Calculated properties

Calculations on ordered Ba₀.₅Ca₀.₅RuO₃ [Pmn2₁] with MS-PBEl (remark: doubtful: it includes the strain energy of another functional's geometry) yield an enthalpy of mixing ΔH_mix from the Pnma end members CaRuO₃ and BaRuO₃ of 60.38 meV atom⁻¹.